formula & system & method & remark & spectral weight kept by the unfolded band (at the Fermi surface) [%] & share of the band on Ta (at the Fermi surface) [%] & share of the band on the replaced atom before doping (at the Fermi surface) [%] \\
\hline
Zn$_2$SnO$_4$ (P$_{4122}$), with 25% of Sn replaced by Ta (3.1 × 10^21 cm^-3) & neutral dopants in a periodic supercell, undoped r2SCAN lattice parameters, without SOC & LAK on r²SCAN geometries & not checked against measurements & 60 & 21 & 5.7 \\